First-principles data

Formula; Case; Method; Remark; E_b (positive if bound) vs. interstitial F 4.8 Å into amorphous Al₂O₃, E_F at the valence band maximum of amorphous In₃GaZn₂O₈ [eV]; E_B, positive when bound, relative to interstitial F 4.8 Å deep in amorphous Al₂O₃, E_F at the centre of the amorphous In₃GaZn₂O₈ gap [eV]; E_B, positive when bound, relative to interstitial F 4.8 Å deep in amorphous Al₂O₃, E_F = E_CBM of amorphous In₃GaZn₂O₈ [eV]
defect complex of an oxygen vacancy and an added fluorine atom near the a-Al₂O₃/a-In₃GaZn₂O₈ heterointerface; at a depth of 1.3 Å in amorphous Al₂O₃ from interface 1; DFT-r2SCAN; "one site in one model; a nearby site is lower; a lower state of another sort isn't counted; a lower structure may be missing; not checked against measurements"; 2.22; 2.22; 2.22